SiH2(NEt2)2 adsorbed on bare α-quartz SiO2(0001), closed by siloxane bridges (adsorbed as the whole molecule, 0.70 per square nanometre) was studied in HSE06-D3//r2SCAN+rVV10 (remark: not checked against measurements), where its adsorption energy (negative if bound) equals -0.71 eV.
Within r2SCAN+rVV10, CoCp2 adsorbed on Si(100)-(2×1), with one H on each dimer atom (adsorbed as the whole molecule, 0.85 per square nanometre) (remark: not checked against measurements; the gap nearly closes, so it's sensitive to the cell and method) is found to have an adsorption energy (negative if bound) of -0.51 eV.
Within HSE06-D3//r2SCAN+rVV10, adsorbed GeH4 on a hydroxylated monoclinic HfO2(-111) slab with 2.3 terminal OH, 2.3 bridging OH and 2.3 H2O per square nanometre (adsorbed as the whole molecule, 0.76 per square nanometre) (remark: not checked against measurements) is found to have an adsorption energy (negative if bound) of -0.45 eV.